GdSI (Pmmn) (at 300 K) was studied in r²SCAN+rVV10, where its κ-weighted median phonon group velocity for transport along the least conductive direction equals 0.84 km s⁻¹ and its median relaxation time of heat-carrying phonons along the lowest-κ direction equals 14 ps.

Within r²SCAN, BaLa2Ta2N6 (I4/mmm) (at 600 K) is found to have a median group speed of heat-carrying modes in the direction of best heat conduction of 2.6 km s⁻¹ and a median relaxation time of heat-carrying phonons along the highest-κ direction of 1.4 ps.